DFT results

HISS run on V_Ga near the SiO2/GaN interface on the polar faces of GaN, 3.3 Å into the GaN from interface 1, the Ga face, (0001), of GaN against SiO2, at a site bonded to 4 N (remark: one site in one model; a metastable level in HSE06; a broken-symmetry spin state; the same calculation in HSE06 missed its lab check) finished: ε(+1/0) − E_VBM, GaN = 0.98 eV
HSE06 run on N vacancy with added OH near the interface of Al2O3 on GaN(0001), 1.5 Å into the GaN from interface 1, the Ga face, (0001), of GaN against Al2O3 (remark: one site in one model; the passivant doesn't stay bonded at the defect; this method missed its lab check) finished: ε(+2/0) − E_VBM, GaN = 2.10 eV
TASK run on interstitial H near the Si3N4/GaN interfaces on both polar faces, 1.0 Å into the amorphous Si3N4 from interface 1, the Ga face, (0001), of GaN against Si3N4, bonded to 1 N at charge +1, bonded to 1 Si at charge -1 (remark: one site in one model; the defect moves or rebonds away from this site; the same calculation in HSE06 missed its lab check) finished: ε(+1/-1) − E_VBM, GaN = 2.35 eV
TASK run on interstitial hydrogen close to the interface between Al2SiO5 and GaN(0001), 0.3 Å into the GaN from interface 2, the N face, (000-1), of GaN against Al2SiO5, bonded to 1 N at charge +1, bonded to 1 Si at charge -1 (remark: one site in one model; the same calculation in HSE06 missed its lab check) finished: ε(+1/-1) − E_VBM, GaN = 2.66 eV